Simulation summary

amorphous InGaZnO4 generated with a cooling rate of 270 K/ps, O atom (bonded to 2 Ga and 2 Zn; 3.56 Å from the defect) at interstitial H (charge +1; as a hydroxyl; nearest metals Ga at 2.4 Å, Zn at 2.5 Å, Zn at 2.6 Å, In at 2.9 Å and Zn at 2.9 Å); HSE06 on r²SCAN geometries (remark: such values missed their lab check; a learned potential made the glass; includes a lasting rearrangement of the glass); oxygen-17 quadrupolar coupling C_Q: -4.42 MHz
dried a-SiO2 slab with a free OH coverage of 1.4 nm⁻² and strained Si exposed at the surface, C atom (bonded to 3 H and Al; C-Al 1.94 Å) of intact adsorbed AlMe2(OiPr), coverage = 0.69/nm2; r²SCAN on r²SCAN+rVV10 geometries (remark: one small patch, and a learned potential made the glass; the surface is metastable, as it has a lower form; at best metastable, as a reacted form is lower); C Bader charge (ground state): -0.72 e; final-state Bader charge of C, including the core-hole charge: -1.38 e; increase in the adsorbate's Bader electron population with the core hole (an overestimate of the charge transfer): 0.07
NH3 on clean monoclinic HfO2(-111), molecular adsorption, coverage 0.76 nm⁻²; ωB97M-V//r²SCAN+rVV10; energy of adsorption, negative when adsorption is favorable: -1.44 eV
reaction Mo(CH2CHCH2)Cp(CO)2* + O* → Mo(CH2CHCH)Cp(CO)2* + OH* on Mo(110); r²SCAN+rVV10//rev-vdW-DF2 (remark: this method puts whole depositions too far uphill); reaction energy E_rxn, non-interacting separate adsorbates: 0.00 eV
clean Ru(0001) surface, F atom (bonded to 3 Ru of the surface) of the adsorbed product of the step WF6 → WF5* + F*, coverage = 0.99/nm2; r²SCAN+rVV10 (remark: the product may have lower forms); shortest F–Ru bond length to the surface: 2.22 Å; longest adsorbate–surface F–Ru bond: 2.27 Å; z coordinate relative to the highest non-hydrogen atom of the slab without adsorbate: 1.6 Å
silicon (100) surface, initially bare with p(2×2) buckled dimers, after adsorption of 6.8 × 10¹⁴ HBr molecules/cm², surface area of 1.18 nm² per cell; HSE06//r²SCAN+rVV10 (remark: a rebuilt layer, which a real surface needn't reach; r2SCAN+rVV10 missed its lab check on level shifts); vacuum level shift relative to the unmodified surface, referenced to the electrostatic potential deep in the slab: 0.45 eV